{"compound": "MgC4H4O4", "space_group": "C2", "system": "neutral vacancy on the oxygen sublattice (site 2 of 2), 26-atom cell", "method": "DFT-PBEsol", "mean outward shift of the defect site's first shell of neighbours [Å]": -0.444, "largest shift of a host atom [Å]": 0.859}
{"compound": "Zn2HgSeTe2", "space_group": "P3m1", "system": "neutral Zn-on-Hg antisite, 24-atom cell", "method": "DFT-PBEsol", "mean outward shift of the defect site's first shell of neighbours [Å]": -0.156, "largest shift of a host atom [Å]": 0.187}
{"compound": "ordered Si2.5Ge0.5C2", "space_group": "Cm", "system": "neutral vacancy on the carbon sublattice (site 2 of 2), 30-atom cell", "method": "DFT-PBE", "mean outward shift of the defect site's first shell of neighbours [Å]": -0.064, "largest shift of a host atom [Å]": 0.457}
{"compound": "In2GaP3 (indium gallium phosphide)", "space_group": "I-4m2", "system": "neutral gallium-on-indium antisite defect, under -1% of biaxial strain in the (001) plane (on the ordered crystal's own axes), 30-atom cell", "method": "DFT-PBEsol", "mean outward shift of the defect site's first shell of neighbours [Å]": -0.142, "largest shift of a host atom [Å]": 0.153}
{"compound": "ordered W0.4Mo0.6N", "space_group": "P-6m2", "system": "neutral tungsten-on-molybdenum antisite defect (site 1 of 2), 40-atom cell", "method": "DFT-PBEsol", "mean outward shift of the defect site's first shell of neighbours [Å]": -0.017, "largest shift of a host atom [Å]": 0.018}
{"compound": "ordered Sc0.4In0.4Ga0.2N", "space_group": "Cm", "system": "neutral indium-on-scandium antisite defect (site 1 of 2), 30-atom cell", "method": "DFT-r2SCAN", "mean outward shift of the defect site's first shell of neighbours [Å]": 0.033, "largest shift of a host atom [Å]": 0.058}
{"compound": "Sr3Ir2O7", "space_group": "Ccce", "system": "neutral Ir vacancy, 48-atom cell", "method": "DFT-r2SCAN", "mean outward shift of the defect site's first shell of neighbours [Å]": 0.064, "largest shift of a host atom [Å]": 0.648}
{"compound": "Nb4C2PS", "space_group": "P-6m2", "system": "neutral vacancy on the carbon sublattice, under +2.4% of biaxial strain in the (0001) plane, 32-atom cell", "method": "DFT-PBE", "mean outward shift of the defect site's first shell of neighbours [Å]": 0.029, "largest shift of a host atom [Å]": 0.081}
{"compound": "In2AlN3 (indium aluminum nitride)", "space_group": "P3m1", "system": "neutral indium-on-aluminum antisite defect (site 1 of 2), 36-atom cell", "method": "DFT-PBE", "mean outward shift of the defect site's first shell of neighbours [Å]": 0.221, "largest shift of a host atom [Å]": 0.226}
{"compound": "L12 Pt3Zn", "space_group": "Pm-3m", "system": "neutral Pt vacancy, 32-atom cell", "method": "DFT-PBEsol", "mean outward shift of the defect site's first shell of neighbours [Å]": -0.053, "largest shift of a host atom [Å]": 0.080}
{"compound": "W2MoN3 (tungsten molybdenum nitride)", "space_group": "P-6m2", "system": "neutral vacancy on the molybdenum sublattice, under +2% of biaxial strain in the (0001) plane, 24-atom cell", "method": "DFT-PBEsol", "mean outward shift of the defect site's first shell of neighbours [Å]": 0.023, "largest shift of a host atom [Å]": 0.091}
{"compound": "Ta2W2Ge3Si5", "space_group": "Pm", "system": "neutral Ge vacancy (next to 2 Ge, 3 Si, 2 Ta and 3 W), 24-atom cell", "method": "DFT-r2SCAN", "mean outward shift of the defect site's first shell of neighbours [Å]": -0.033, "largest shift of a host atom [Å]": 0.132}
{"compound": "Mg14HfSn", "space_group": "Amm2", "system": "neutral Mg vacancy (site 5 of 7), 32-atom cell", "method": "DFT-PBE", "mean outward shift of the defect site's first shell of neighbours [Å]": -0.027, "largest shift of a host atom [Å]": 0.133}
{"compound": "ZrTiNbN3 (zirconium titanium niobium nitride)", "space_group": "Imm2", "system": "neutral vacancy on the titanium sublattice, 30-atom cell", "method": "DFT-r2SCAN", "mean outward shift of the defect site's first shell of neighbours [Å]": 0.123, "largest shift of a host atom [Å]": 0.173}
{"compound": "ZrGeSb", "space_group": "P4/nmm", "system": "neutral vacancy on the germanium sublattice, 24-atom cell", "method": "DFT-PBEsol", "mean outward shift of the defect site's first shell of neighbours [Å]": -0.005, "largest shift of a host atom [Å]": 0.040}
{"compound": "Nb4TiCN4", "space_group": "C2/m", "system": "neutral vacancy on the niobium sublattice (next to 2 C and 4 N), 30-atom cell", "method": "DFT-PBEsol", "mean outward shift of the defect site's first shell of neighbours [Å]": 0.005, "largest shift of a host atom [Å]": 0.147}